First-principles data

| crystal | symmetry | functional | remark | incompressibility [GPa] |
|---|---|---|---|---|
| Gd3PdRh5In3 | Imm2 | PET-OMat-S (machine-learned potential) | doubtful: the cell is unstable against strain in DFT | 117 |
| Gd3CuAg2O6 | #12 | r2SCAN | - | 115 |
| Ta2SiGe | P2/m | PBEsol | - | 184 |
| Zr3Se2SH3Cl3 | #8 | HSE06+D3(BJ) | - | 53 |
| Sn2GeSi5 | #111 | SevenNet-0 (machine-learned potential) | - | 65 |
| K3Nb2BiO9 | P-3m1 | PBEsol | - | 162 |
| CsTl2InCl6 | #146 | LDA | - | 14 |
| ZnPtPd2 | #123 | PET-OMAD-S (machine-learned potential) | - | 187 |